Computed values

crystal	symmetry	method	result
Rb₂SiCl₅F	I4mm, no. 107	r2SCAN+rVV10	field gradient Vzz (F) 13.2 ×10²¹ V/m²; field gradient's asymmetry (F) 0.00
CaTi₂Pt₂	I4/mmm, no. 139	r2SCAN	shear modulus 43.2 GPa; Young's modulus 116 GPa; Poisson ratio 0.34; density 8.70 g/cm³; hydrostatic bulk modulus 123 GPa; universal anisotropy index 0.10
MnNpBr₆	R3̄, no. 148	r2SCAN+U+rVV10	formation energy -1.46 eV/atom
C16H13FO2S	P-1	r2SCAN+rVV10	mean Bader basin volume (C) 10.3 Å³; mean Bader basin volume (H) 6.4 Å³; mean Bader basin volume (O) 15.7 Å³; mean Bader basin volume (S) 15.5 Å³; mean Bader basin volume (F) 16.8 Å³
TiNi₂In₅	I4/mmm, no. 139	r2SCAN	states at the Fermi level per eV per atom of its element (Ti 3d) 0.99; states at the Fermi level per eV per atom of its element (Ni 3d) 0.43; states at the Fermi level per eV per atom of its element (In 5s) 0.028; states at the Fermi level per eV per atom of its element (In 5p) 0.15
Mg₂AgIn₃	Pmm2, no. 25	r2SCAN	computed band gap 0.00 eV
Ca₄HgBr₈	C2/m, no. 12	HSE06	computed band gap 4.29 eV
Pd₈AsP₂	C2/m, no. 12	r2SCAN	volume 14.8 Å³/atom
Ba₃Ag₄As₄	Immm, no. 71	r2SCAN+rVV10	computed band gap 0.00 eV
NiZn₁₃	C2/m, no. 12	r2SCAN	bulk modulus 102 GPa
Rh₂IrZn₉	P1̄, no. 2	r2SCAN	field gradient Vzz (Rh) -5.13 ×10²¹ V/m²; field gradient's asymmetry (Rh) 0.04
YPu₄O₁₀	I4/m, no. 87	r2SCAN+U	mean Bader charge (Y) 2.27 e; mean Bader charge (Pu) 2.54 e; mean Bader charge (O) -1.24 e
Ba₃Mg₈Ag₃	Immm, no. 71	r2SCAN	computed band gap 0.00 eV
HfRhAu₂	Pmmn, no. 59	r2SCAN	plasma frequency 4.04 eV; rms Fermi velocity 4.76 ×10⁵ m/s; resistivity times mean free path 15.6 ×10⁻¹⁶ Ω m²; lowest plasma frequency 3.22 eV; highest plasma frequency 4.42 eV; resistivity times mean free path along best axis 13.5 ×10⁻¹⁶ Ω m²
Mn₆SbO₁₂	R3̄, no. 148	HSE06	sizes of the largest moments within atomic spheres (Mn) 3.32 μB
C₂₄H₁₆F₄I₂N₂	P1̄, no. 2	r2SCAN+rVV10	nearest neighbours (C–H) 1.08 Å; nearest neighbours (C–N) 1.33 Å; nearest neighbours (C–F) 1.34 Å; nearest neighbours (C–C) 1.39 Å; nearest neighbours (C–I) 2.12 Å
CaYZn₁₀	Pmmm, no. 47	r2SCAN	absorption of a small sphere in water (400 to 700 nm) 12 μm²/μm³; absorption of a small sphere in water (700 to 1350 nm) 6.4 μm²/μm³
CaVSbO6	P-31c	r2SCAN	electron density of states mass 2.0 m_e; effective density of conduction states at 300 K 6.8e+19 per cm³; distance to the next conduction band 0.00 eV; hole mass 5.3 m_e; hole density of states mass 19 m_e; effective density of valence states at 300 K 2.1e+21 per cm³
BaMo₆Te₈	R3̄, no. 148	r2SCAN+rVV10	interband ε2 (3 eV) 16; interband ε2 (5 eV) 9.8
Ag₄AuF₅	Immm, no. 71	HSE06	computed least direct gap 0.92 eV
Mg₃Sc₄Se₈	C2/m, no. 12	r2SCAN	states at the Fermi level per eV per atom of its element (Sc 3d) 0.85; states at the Fermi level per eV per atom of its element (Se 4p) 0.032
K₂TlCu₂Cl₆	P1̄, no. 2	r2SCAN+rVV10	computed band gap with spin-orbit coupling 0.00 eV
CaCoF₅	C2/m, no. 12	r2SCAN+U	mean Bader basin volume (Ca) 12.4 Å³; mean Bader basin volume (Co) 7.1 Å³; mean Bader basin volume (F) 16.2 Å³
Tm₃Ir₃Ga₈	Immm, no. 71	r2SCAN	states at the Fermi level 0.42 per eV per atom
BaZnGe	P-6m2	HSE06	computed band gap 0.00 eV
TlCoTc2O8	C2/m	HSE06	computed band gap 0.00 eV
TiPd3	P63/mmc	r2SCAN	computed band gap 0.00 eV
TiNbMo₂	Fm3̄m, no. 225	r2SCAN	absorption of a small sphere in water (400 to 700 nm) 12 μm²/μm³; absorption of a small sphere in water (700 to 1350 nm) 4.0 μm²/μm³
VIr3In2	P4/mmm	r2SCAN	quadrupole coupling size (In) 116 MHz; highest NQR line (In) 19.3 MHz
MgSb2H4F16	P-1	r2SCAN+rVV10	quadrupole coupling size (Sb) 141 MHz; highest NQR line (Sb) 40.0 MHz
Ra₂CuAmO₆	I4/mmm, no. 139	r2SCAN	electron density of states mass 7.6 m_e; effective density of conduction states at 300 K 5.2e+20 per cm³; distance to the next conduction band of its spin 0.44 eV; hole mass 8.8 m_e; hole density of states mass 10 m_e; effective density of valence states at 300 K 8e+20 per cm³
WCrRh₆	P4/mmm, no. 123	r2SCAN+SOC	magnetic anisotropy constant -0.45 MJ/m³; magnetic anisotropy energy -0.31 meV per magnetic atom; spin magnetisation 0.24 T